[ωB97M-V/SMD//B3LYP-D4] the aqueous cleavage of the Ta-O bond of TaO(OH)2-OTaO(OH)2 (a cluster model of Ta2O5) by acid hydrolysis with H3O⁺, 1 further explicit water, etchant at 1 mol/L, hydrolysis (remark: this method missed its lab check; rough, as its top isn't a saddle; the metal has fewer neighbors than in many solids, so may react far more easily than its film; the metal may hold too few waters; with so few waters the separated reactants lie too high, so the etchant seems too reactive; ωB97M-V's barriers on metals are below measured ones; forms with a further bridge, which can be much lower, were left out): Gibbs energy barrier at 25 °C (largest rise from the reactants or any minimum reached first) = 58.2 kJ/mol, log10 of the Eyring rate per bond in s⁻¹ (25 °C, 1 mol/L of etchant) = 2.6
[LC-ωPBE-D3(BJ)/SMD//B3LYP-D4] aqueous reaction with reactants HF and SiH(OH)(SiH₃)₂ and products SiHF(SiH₃)₂ and H₂O, undissociated species, c = 1 mol/L, pure H2O as implicit solvent only (remark: checked against only a few measurements; the continuum hydrates HF too weakly): Gibbs energy of reaction at 25 °C = -30.5 kJ/mol
[scalar-relativistic r2SCAN] free pair of neutral nitrogen and manganese atoms, spin-polarized (unrestricted), lowest state found: expectation value of S² (0.9 Å apart) = 2.00, expectation value of S² (1 Å apart) = 2.00, expectation value of S² (1.1 Å apart) = 2.01, expectation value of S² (1.2 Å apart) = 2.01, expectation value of S² (1.3 Å apart) = 2.02, expectation value of S² (1.4 Å apart) = 6.12
[r2SCAN+rVV10] F-covered W(110) at a coverage of 3.5 F atoms/nm², starting from the clean surface, reaction HF(g) → F(surface) + 1/2 H2(g), cell area 0.85 nm² (remark: this method missed its lab check): mean reaction energy (from zero up to this coverage) = -1.38 eV
[DFT-r2SCAN] AlN (wurtzite), Ga content 16.7% of cation sites, σ = 0, monodomain, single SQS configuration, Al₄₀Ga₈N₄₈ (remark: the same calculation in r2SCAN+rVV10 missed its lab check): piezoelectric constant d33 = 4.2 pm/V, piezoelectric constant d31 = -1.8 pm/V, piezoelectric constant d15 = -2.6 pm/V, piezoelectric constant d33,f of a clamped film (along c) = 3.29 pm/V
[r2SCAN+rVV10] amorphous HfO2 with 6.7 OH per nm², reaction O-H* + HfCp(NMe2)3 → O-Hf(C5H5)(NMe2)2* + HNMe2 (HfCp(NMe2)3 = (cyclopentadienyl)tris(dimethylamido)hafnium) at a full inhibitor layer of bis(dimethylamino)dimethylsilane (bound by SiMe2(NMe2)2 + H* → SiC4H12N* + C2H7N; 1.7 per nm²), 1.19 nm² cell (remark: not checked against measurements; one patch of a glass that a learned potential made): transition-state energy (relative to the separated reactants) = 1.08 eV, activation barrier (from the adsorbed state) = 1.87 eV, shift of the transition-state energy by the inhibitor (inhibited less uninhibited surface, each at its best site) = 2.81 eV
[harmonic transition-state theory on RPBE//rev-vdW-DF2] reaction Ru(EtCp)(dmpd)* → Ru(cyclo[C(CHCH3)CHCHCHCH])(dmpd)* + H* on Ru(0001) precovered with 5.0 H per nm², 1.59 nm² cell, dmpd: 2,4-dimethylpentadienyl (remark: the search may have missed a lower arrangement of the layer; any barrier to entering the layer is left out; may be too fast, as any rise to the separated fragments isn't counted): log10 of the reaction probability per collision from the gas (300 °C, if the layer doesn't block it) = -15.3
[r2SCAN+rVV10] pseudomorphic Ti on Ag(111), 2 monolayers: work function = 4.09 eV, shortest distance from the first layer to substrate Ag = 2.89 Å, magnitude of the top layer's Hirshfeld spin moment per atom = 1.43 μB, top layer's d-band centre relative to the Fermi level = 1.25 eV
[HSE06-D3(BJ)//r2SCAN+rVV10] a-Si₃N₄ slab terminated by NH₂ (4.3 nm⁻²) and NH (4.3 nm⁻²), reaction N-[C2H6ClSi]* + Ru(EtCp)2 → N-Ru(EtCp)* + [C2H6ClSi]EtCp (Ru(EtCp)2 = bis(ethylcyclopentadienyl)ruthenium) at a full inhibitor layer of dichlorodimethylsilane (bound by SiMe2Cl2 + H* → SiC2H6Cl* + HCl; 2.6 per nm²), supercell area of 1.16 nm² (remark: not checked against measurements; from a constrained structure, not a true saddle; its edge-sharing tetrahedra may be unusually reactive; one patch of a glass that a learned potential made; the slab has a lower form): transition-state energy (relative to the separated reactants) = 5.53 eV, activation barrier (from the adsorbed state) = 6.42 eV
[ωB97M-V//ωB97X-D3(BJ)] gaseous SiF2(SMe), name: difluoro(methanethiolato)silicon: Si 3p share of the extra electron's orbital in the relaxed anion = 36 %, Si 3s share of the extra electron's orbital in the relaxed anion = 29 %, S 3p share of the extra electron's orbital in the relaxed anion = 18 %, F 2p share of the extra electron's orbital in the relaxed anion = 10 %, root-mean-square radius of the extra electron's orbital in the relaxed anion = 1.9 Å
[scalar-relativistic r2SCAN] free pair of neutral nitrogen and strontium atoms, lowest potential curve found, separated-atom asymptote set to zero (remark: not checked against measurements): interaction energy (0.45 Å apart) = 780.3 eV, interaction energy (0.5 Å apart) = 580.3 eV, interaction energy (0.6 Å apart) = 339.7 eV, interaction energy (0.7 Å apart) = 203.8 eV, interaction energy (0.8 Å apart) = 120.9 eV, interaction energy (0.9 Å apart) = 71.09 eV
[r2SCAN with semicore states] a-InZnO (In:Zn = 1:1), O atom (bonded to 1 In and 3 Zn at 1.92 to 2.11 Å), defect-free, melt-quenched sample 3 (remark: such values missed their lab check; a learned potential made the glass): quadrupole coupling C_Q of ¹⁷O = 1.72 MHz